First-principles data

Q: What does RPBE give for hexagonal tungsten carbide [P-6m2] (WC structure, under uniaxial compressive stress along [0001]) (remark: not checked against measurements)?
A: The ideal compressive strength (first maximum of the true stress) is 219.7 GPa and the compressive strain (L_0 − L)/L_0 at the stress peak is 18 %.

Task: estimate the HSE06 on r2SCAN geometries result for cubic aluminum arsenide [F-43m] (compressed along the [110] axis, cell otherwise free to relax) (remark: not checked against measurements; a rough estimate, from a coarse k-mesh; in r2SCAN an instability sets in before the peak).
Answer: estimated ideal compressive strength σ_c (stress at the r2SCAN peak strain) 29.1 GPa